Computed values

orthorhombic Zr2As (Pnma, orthorhombic) / r²SCAN / formation energy: -1.04 eV/atom
PuWO6 (R-3) / r²SCAN / m_h* (ab plane): 11 m0 / c-axis hole mass m_h,c: 12 m0
monoclinic Hf2MnS4 (C2/m, monoclinic) / r²SCAN / elastic tensor component C46: -12.6 GPa
tetragonal GaNi4Y2Ge3 (P-4m2, tetragonal) / r²SCAN / K_0: 134 GPa
monoclinic Al3PtCa3 (C2/m, monoclinic) / r²SCAN / shear modulus of elasticity: 24.0 GPa / Young's modulus: 61.7 GPa / negative ratio of transverse to axial strain: 0.29 / mass per unit volume: 3.79 g/cm3 / bulk modulus: 46.0 GPa / universal anisotropy: 1.4
tetragonal SnIn2Y (I-4m2, tetragonal) / r²SCAN / N(E_F) with SOC: 0.44 per eV per atom
Cs2In3Cl5 (C2/m) / HSE06 / calculated smallest direct band-gap energy E_g,dir: 2.31 eV / calculated electronic band gap E_g with SOC included: 1.98 eV
monoclinic PaAc2Rb2Se6 (C2/m, monoclinic) / HSE06 / calculated E_g: 2.38 eV